{"compound": "MgPd2Zn", "space_group": "Pm-3m", "method": "LDA", "remark": "doubtful: the k-mesh, or the interpolation on it, may be too coarse", "electronic density of states near the Fermi level (within about 0.4 eV) [states/eV per atom]": 0.346}
{"compound": "K2TeBrCl5", "space_group": "I4mm", "system": "+2.4% axial strain along [100] at fixed cross-section", "method": "r²SCAN", "nearest-neighbor distance averaged over all atoms [angstrom]": 2.800, "shortest Br nearest-neighbour distance [angstrom]": 2.696, "longest Br–neighbour distance in the first coordination sphere [angstrom]": 2.696}
{"compound": "HfPd4Al3", "space_group": "R-3m", "method": "r²SCAN", "lattice constant a [angstrom]": 4.413, "lattice constant c [angstrom]": 21.72, "D_calc [g/cc]": 9.316, "nearest-neighbor distance averaged over all atoms [angstrom]": 2.636}
{"compound": "Rb2MnBr4", "space_group": "Fmmm", "system": "-2% uniaxial strain along [001]", "method": "BLYP", "maximum local spin moment [Bohr magnetons]": 4.463}